DFT results

Task: estimate the DFT-PBEsol result for P substituting for S (next to 2 Hg and 2 Mn) in MnHg2S3 (space group I-4m2) (1 in 12) (remark: doubtful).
Answer: total magnetic moment per cell 0.148 μ_B and maximum site-projected spin moment 3.721 μ_B

Task: estimate the HSE06@PBE result for the (100) surface of θ-Al2O3 (space group C2/m) (22.9 Å film).
Answer: E_vac − E_VBM 8.15 eV